First-principles data

Q: What does PBE0-D3(BJ) give for the gas-phase reaction MgCl(NEtMe) → MgCl + NEtMe?
A: The initial-state Mg-N bond length for the ligand that is lost is 1.890 Å, the overall Wiberg-Mayer bond order between the leaving ligand and the rest of the complex is 0.39, the relaxed force constant of the dissociating bond is 268 N/m, the Q_Bader(L), L = leaving ligand, reactant geometry is -0.82 e and the non-ZPE-corrected dissociation energy to fragments in their unrelaxed geometries is 277 kJ/mol.